Simulation summary

RuIrO₄ (Cmmm), Cᵢ (q = 0), 24-atom cell, chemical potentials of the pure elements
functional: SevenNet-l3i5 (machine-learned potential)
formation energy E_f: 2.70 eV

Mg₂AgGa₈ (P4/mmm), V_Ga (q = 0) (site 2 of 3), 33-atom cell, chemical potentials of the pure elements
functional: r2SCAN
formation energy E_f: 0.38 eV

YRu₆As₄ (P6̄m2), V_Ru (q = 0) (12-fold site), 33-atom cell, chemical potentials of the pure elements
functional: HSE06
remark: doubtful: it includes the strain energy of another functional's geometry
formation energy E_f: 1.19 eV

Ti₃NbRu₄ (P4/mmm), V_Ti (q = 0) (site 1 of 2), 32-atom cell, chemical potentials of the pure elements
functional: r2SCAN+SOC
remark: doubtful
formation energy E_f: 3.15 eV

Cd₄Hg₂S₅Te (C222), V_S (q = 0) (site 1 of 3), 24-atom cell, chemical potentials of the pure elements
functional: PBEsol
formation energy E_f: 1.78 eV

CaPt3PdB (P6/mmm), neutral B vacancy, 36-atom cell, from the pure elements
functional: PET-OMAD-S (machine-learned potential)
formation energy E_f: 1.41 eV

GdAgCu₄ (F4̄3m), Ag_Cu (q = 0), 24-atom cell, chemical potentials of the pure elements
functional: PET-OMat-S (machine-learned potential)
formation energy E_f: 0.25 eV

Co₂AlGe (P4/mmm), V_Al (q = 0), 32-atom cell, chemical potentials of the pure elements
functional: SevenNet-0 (machine-learned potential)
remark: doubtful: it relaxed to a cell whose proportions differ from the given one's by over 8%
formation energy E_f: 1.43 eV

MgZn2S2Se (Cm), neutral Zn vacancy (next to 2 S and 2 Se), 36-atom cell, from the pure elements
functional: r2SCAN+rVV10
formation energy E_f: 4.41 eV

IrPt₂Al₃ (I4/mmm), V_Al (q = 0) (next to 4 Al, 2 Ir and 6 Pt), 24-atom cell, chemical potentials of the pure elements
functional: PBEsol
formation energy E_f: 1.68 eV

Ga₅Al₂P₇ (R3m), V_P (q = 0) (site 3 of 7), 42-atom cell, chemical potentials of the pure elements
functional: r2SCAN+D3(BJ)-ATM
remark: doubtful: it includes the strain energy of another functional's geometry
formation energy E_f: 4.06 eV

TlNiGaF₆ (P312), Niᵢ (q = 0), 27-atom cell, chemical potentials of the pure elements
functional: r2SCAN
formation energy E_f: 3.15 eV

CaZn₄Ge₃ (P4/mmm), V_Ge (q = 0) (8-fold site), 32-atom cell, chemical potentials of the pure elements
functional: r2SCAN+D3(BJ)
remark: doubtful
formation energy E_f: 0.37 eV

Y₂CoNiB₂N₂ (P4̄m2), Coᵢ (q = 0), 32-atom cell, chemical potentials of the pure elements
functional: LDA
remark: doubtful: it includes the strain energy of another functional's geometry
formation energy E_f: 4.31 eV

Au6Zn8Sn (R-3), neutral Zn vacancy (11-fold site), 30-atom cell, from the pure elements
functional: HSE06
remark: doubtful: it includes the strain energy of another functional's geometry
formation energy E_f: 0.85 eV

Y₂IrGa (P4/mmm), V_Ir (q = 0), 32-atom cell, chemical potentials of the pure elements
functional: HSE06
remark: doubtful: it includes the strain energy of another functional's geometry
formation energy E_f: 1.22 eV